Simulation summary

Compound & Space group & Case & Theory & Remark & Result & measured \\
\hline
β-HgS & F-43m & (110) surface, 16.6 Å film & GGA-PBEsol & - & IP 5.54 eV & HgS (phase not stated): ionisation energy = 5.9 eV (photoelectric threshold) \\
TiTa$_2$AlC$_2$ & P3m1 & point defect Nb$_{Ta}$ (site 2 of 4), 25% Nb & GGA-PBEsol & - & cell parameter a 3.086 angstrom; c-axis lattice parameter 18.71 angstrom; doped-site bond distance d$_{avg}$, averaged over the 3 nearest neighbours 2.140 angstrom; lattice volume change on a per-atom basis 0.164 % & - \\
Al$_3$P$_2$As & C222 & - & GGA-PBEsol & - & cell parameter a 5.545 angstrom; length of lattice vector b 16.63 angstrom; c-axis lattice parameter 5.545 angstrom & - \\
Ru2GeSi & - & (100) film, about 10 Å thick & HSEsol & - & WF 4.66 eV & - \\
In$_4$Ga$_2$P$_3$As$_3$ & P1 & - & GGA-PBE & - & cell parameter a 4.190 angstrom; length of lattice vector b 7.254 angstrom; c-axis lattice parameter 11.11 angstrom & - \\
In$_3$PAsSb & Imm2 & (010)-oriented surface, 6.5 Å film & PW91 & - & IP 4.70 eV & - \\
Cd$_5$HgS$_6$ & Cm & - & HSE & - & computed largest spacing between adjacent energy levels near the Fermi level 1.827 eV; computed ε(lowest unoccupied) − ε(highest occupied) 1.827 eV & - \\
TiTaAl2 & C2/m & neutral Ta-on-Al antisite (next to 4 Al, 4 Ta and 4 Ti), 36-atom cell, from the pure elements & DFT-LDA & - & defect formation energy 0.85 eV & - \\
CoNiGeSi & P2$_1$/m & (001)-oriented surface, 17.8 Å film & PW91 & - & DOS within ~0.2 eV of E$_F$ 0.556 states/eV per atom & - \\
ordered AlAs$_{0.5}$Sb$_{0.5}$ & R3m & neutral point defect V$_{As}$, 28-atom cell, from the pure elements & revPBE+D3(BJ) & doubtful: it includes the strain energy of another functional's geometry & defect formation energy 4.20 eV & - \\
spinel ZnGa$_2$O$_4$ & - & neutral point defect Zn$_{Ga}$, 28-atom cell, from the pure elements & DFT-LDA & doubtful: it includes the strain energy of another functional's geometry & defect formation energy 2.85 eV & - \\
Na2Li2TaNb3O12 & R3 & - & GGA-PBEsol & - & calculated density 5.218 g/cc; mean nearest-neighbour distance 1.967 angstrom; cell parameter a 5.335 angstrom; c-axis lattice parameter 27.56 angstrom; average distance between Ta and its 6 nearest neighbours 1.996 angstrom; average distance between Nb and its 6 nearest neighbours 1.993 angstrom & - \\
chalcopyrite CuInSe$_2$ & - & point defect Cd$_{In}$, 25% Cd & GGA-PBEsol & - & computed ε(lowest unoccupied) − ε(highest occupied) 0.000 eV & - \\
In2GaP3 & I-4m2 & - & HSE06@PBE & - & computed bandgap energy 1.58 eV & - \\
LiZn & Cmmm & - & GGA-PBE & - & computed bandgap energy 0.00 eV & - \\
CSi$_3$ & P3m1 & - & GGA-PBE & - & DOS within ~0.4 eV of E$_F$ 0.153 states/eV per atom & - \\